alpha-RbN3 (space group I4/mcm, No. 140)
functional: r2SCAN+rVV10
formation energy from the elements: -0.25 eV per atom
experimental value: formation enthalpy = -0.42 kJ/mol (298 K)

YPdGa (space group Pnma)
functional: r2SCAN
net spin moment: 0.00 Bohr magnetons per atom

HfSnO4(100) surface (space group Cmmm, No. 65)
functional: r2SCAN
surface energy: 1.22 J/m2

Na3Zn2O4 (space group Pnnm)
functional: r2SCAN
remark: the magnetic order is undecided
net spin moment: 0.11 Bohr magnetons per atom

Ca4N2BrF (space group R-3m, No. 166)
functional: diffusion Monte Carlo on cohesion (with LDA's fixed nodes, against r2SCAN)
ΔE_coh (DMC − DFT): -0.13 eV per atom

ZnZr6N3 (space group P21/m, No. 11)
functional: r2SCAN
formation energy from the elements: -1.24 eV per atom

TiSnSb (space group Fddd, No. 70)
functional: r2SCAN
shear modulus of elasticity: 54 GPa
elastic modulus (E): 134 GPa

Co3(AsO4)2 (space group P21/c, No. 14)
functional: a learned potential, quasi-harmonic to first order, on a structure that the potential relaxed and DFT didn't
mean linear thermal expansivity at 300 K calculated with a machine-learned force field (MLFF): 7.7 ×10⁻⁶ K⁻¹
mean αL (ML potential, 300–1000 K): 9.1 ×10⁻⁶ K⁻¹
Grüneisen γ (300 K, ML potential): 1.07
MLIP-predicted isochoric thermal pressure coefficient at 300 K: 2.93 MPa/K

P2Br4(10-1) surface (space group P-1, No. 2)
functional: r2SCAN+D4
surface energy: 0.10 J/m2

Fe6CoSi (space group R3m, No. 160)
functional: r2SCAN
net spin moment: 2.07 Bohr magnetons per atom

ScGe (space group Fm-3m, No. 225)
functional: r2SCAN
volumetric mass density: 4.65 g/cm3
crystal binding energy relative to isolated atoms: 4.56 eV per atom
electronic DOS g(EF): 0.809 per eV per atom

Na3Fe(CO3)(PO4) (space group P21/m)
functional: r2SCAN+U
calculated smallest direct band-gap energy Eg,dir: 3.48 eV

Cu4SnS4 (space group Pnma), (100) surface
functional: r2SCAN
surface energy: 0.24 J/m2

LiGaO2 (space group P4/nmm)
functional: r2SCAN
calculated band gap: 3.05 eV
experimental value: LiGaO2 (orthorhombic, Pna21): band gap = 5.6 eV

CaV2O6 (space group C2/m, No. 12)
functional: r2SCAN
calculated smallest direct band-gap energy Eg,dir: 3.22 eV

YCuAl(21-31) surface (space group P-62m, No. 189)
functional: r2SCAN
surface energy: 1.48 J/m2